Computed values

compound & symmetry & system & theory & largest spin moment on one atom [μB] & mean in-plane stress, positive in tension [GPa] \\
\hline
triclinic Fe₃As₂O₈ & #2 & +2% biaxial strain in (001), no Poisson relaxation & DFT-r2SCAN & 3.492 & 4.195 \\